First-principles data

compound & symmetry & case & functional & density of states within about 0.2 eV of the Fermi level [states/eV per atom] \\
\hline
Mo₂TaB₂ & #127 & - & LDA (VWN) & 0.496 \\
MnNb₄ & #87 & fixed V₄Mn cell & BEEF-vdW & 0.631 \\